DFT results

We ran r²SCAN on SrFe4O7 (P312) and found that its volume per atom is 12.7 Å³/atom. We ran r²SCAN on Ti3Ni20P6 (R3m) (remark: the magnetic order is undecided) and found that its net magnetization is 0.08 μB/atom. When Mg3Sb2 (Ia-3) is calculated with HSE06, the theoretical direct band gap is 1.78 eV. We ran r²SCAN on LaAsSe (Pnma) and found that its net magnetization is 0.00 μB/atom. We ran at 0 K, r2SCAN+rVV10 on TiP2O7 (Pc) and found that its largest linear electro-optic coefficient at constant strain is 21.33 pm/V, its highest clamped EO figure of merit n³r is 113.3 pm/V and its maximum clamped electro-optic figure of merit n³r/ε (ε along the field) is 17.41 pm/V. When La2O2(O2) (C2/m) (temperature: 300) is calculated with Boltzmann equation in PET-MAD, on a structure that the potential relaxed and DFT didn't, the coherence fraction κ_C/κ_L at 300 K (MLIP, BTE) is 2.18 %, the 4-phonon scattering normalised by total scattering for heat-transporting modes at 300 K (phonon Boltzmann equation, MLFF) is 5.4 %, the phonon MFP at 50% of cumulative κ_L at 300 K from the Boltzmann transport equation with an MLIP is 30.3 nm, the lattice thermal conductivity along the a axis at 300 K from the Boltzmann transport equation with a machine learning interatomic potential is 9.89 W m-1 K-1, the κ_ph,b (300 K, MLIP + BTE) is 9.81 W m-1 K-1 and the lattice thermal conductivity κ_L in the c direction at 300 K from the phonon BTE with a machine learning interatomic potential is 6.61 W m-1 K-1. When LiSc2HfO2N2 (R-3m) is calculated with r2SCAN+rVV10, the variation of reflectance R with polarisation at 633 nm is 27 points. When PaTcGe (Pnma) is calculated with r²SCAN, the decomposition energy (negative if stable) is 34 meV/atom and the Fermi-level density of states is 0.70 per eV per atom. When Ag3Cd3Ga11Te20 (R3) (temperature: 300) is calculated with Boltzmann equation in PET-MAD, on a structure that the potential relaxed and DFT didn't, the coherence fraction κ_C/κ_L at 300 K (MLIP, BTE) is 54.60 %, the 4-phonon scattering normalised by total scattering for heat-transporting modes at 300 K (phonon Boltzmann equation, MLFF) is 18.4 %, the phonon MFP at 50% of cumulative κ_L at 300 K from the Boltzmann transport equation with an MLIP is 11.7 nm, the lattice thermal conductivity along the a axis at 300 K from the Boltzmann transport equation with a machine learning interatomic potential is 0.19 W m-1 K-1, the κ_ph,b (300 K, MLIP + BTE) is 0.19 W m-1 K-1 and the lattice thermal conductivity κ_L in the c direction at 300 K from the phonon BTE with a machine learning interatomic potential is 0.25 W m-1 K-1. When Ti3Si (P63/mmc) is calculated with r²SCAN, the density is 4.61 g/cc, the decomposition energy (negative if stable) is 59 meV/atom, the E_coh is 5.16 eV atom⁻¹ and the Fermi-level density of states is 0.82 per eV per atom. We ran r²SCAN on ScPtBe (Cmcm) and found that its density is 8.94 g/cc, its decomposition energy (negative if stable) is 37 meV/atom, its E_coh is 5.43 eV atom⁻¹ and its Fermi-level density of states is 0.52 per eV per atom. We ran r²SCAN on BeW6O12 (P1) and found that its volume per atom is 13.0 Å³/atom. When SrPtTeO6 (P312) is calculated with r²SCAN, the volume per atom is 14.2 Å³/atom. We ran Boltzmann equation in the hybrid HSE06 on MgRhIrS4 (Imma) (temperature: 300) and found that its mean phonon thermal conductivity at 300 K from Boltzmann transport with the HSE06 hybrid functional is 30.51 W m-1 K-1, its HSE06-BTE phonon thermal conductivity at 300 K, minimised over all directions is 28.14 W m-1 K-1, its κ_L anisotropy (max/min) at 300 K from the HSE06 phonon BTE is 1.22, its average fractional linewidth Γ/ω at T = 300 K from the HSE06 phonon BTE is 0.36 % and its off-diagonal fraction κ_OD/κ_L at 300 K from phonon Boltzmann transport at the HSE06 level is 0.39 %. When CuZnSe2 (R3m) is calculated with r²SCAN, the variation of reflectance R with polarisation at 633 nm is 11 points, the average interband ε_2 from 800 to 2500 nm is 14.9, the ⟨σ_abs⟩/V over the 700–1350 nm band for a small sphere in H₂O is 31.1 μm² per μm³ and the ⟨σ_abs⟩/V over the 400–700 nm band for a small sphere in H₂O is 8.9 μm² per μm³. We ran r²SCAN on RbCuTeSe3 (P212121) and found that its density is 4.87 g/cc, its decomposition energy (negative if stable) is 15 meV/atom and its E_coh is 2.90 eV atom⁻¹.